Simulation summary

| formula | space group | system | theory | result |
|---|---|---|---|---|
| ordered Sn$_{0.5}$Ge$_{0.5}$O$_2$ | Pmmm | uniaxial strain ε = +3% along [100] | hybrid DFT (HSE06) | theoretical minimum direct band gap 2.555 eV; strain energy E$_s$ 10.32 meV/atom; stress along the uniaxial loading direction (positive for tension) 10.09 GPa |
| NaBO2 | Cmc21 | +1.5% uniaxial strain along [010] | GLLB-SC | theoretical minimum direct band gap 8.803 eV |